First-principles data

Compound; Symmetry; Method; V/N [Å³/atom]
Cd2Zn4S3Te3; P3m1; SG4; 25.3